Calculated properties

DFT-HSE06 gives Cd5Hg2STe6 (Cm, #8) a calculated bandgap of 0.99 eV.
DFT-PBEsol predicts that Fe8V (I4/mmm, #139) (+0.75% biaxial strain in the (001) plane) (remark: doubtful) has a unit-cell parameter a of 8.424 Å, a lattice parameter c of 2.820 Å, a calculated density of 8.259 g/cm3, a mean nearest-neighbour (NN) spacing of 2.430 Å, a shortest center-to-vertex distance in the V coordination polyhedron of 2.437 Å and a distance from V to its farthest first-shell neighbor of 2.437 Å.
DFT-r2SCAN predicts that TaMoN2 (P-6m2) has a ΘD (elastic) of 612.0 K.
DFT-HSE06 gives AlFe4Hf3 (R-3m, #166) a density of states within about 0.2 eV of the Fermi energy of 0.336 states/eV per atom.
HISS+SOC gives LuNi4Ga2Al (R-3m) (+1% biaxial strain in the (10-10) plane, other dimensions held) a density of states within about 0.2 eV of the Fermi energy of 0.338 states/eV per atom.
SCAN+rVV10 predicts that GaPt2Sc3 (Immm, #71) (+1% biaxial strain in the (010) plane) has a calculated bandgap of 0.00 eV.
PET-OMat-S (machine-learned potential) predicts that Ru3V (Imm2, #44) (remark: without LO-TO splitting) has a highest-frequency Γ mode without LO–TO splitting of 240 cm-1.
PBEsol+DMFT predicts that Ag2AlNi3 (C2/m, #12) has a largest long-lived d-shell local moment in the paramagnetic state of 0.137 μ_B, a largest instantaneous d-electron local moment of 0.981 μ_B and a quasiparticle mass enhancement of 1.530.